Calculated properties

| formula | symmetry | method | B0 [GPa] |
|---|---|---|---|
| Cd2Zn4S3Se3 | Cm | Stillinger-Weber (force field) | 73 |
| Al₄As₃P | P4̄3m, no. 215 | DFT (LDA) | 78 |